r2SCAN meta-GGA run on LiB₆C [Amm2], at T = 300 K finished: single-grain lattice thermal conductivity κl (a axis, 100 nm grain) = 22 W/mK, κL along b in a single 100 nm grain = 13 W/mK, c-axis κph within one 100 nm crystallite = 21 W/mK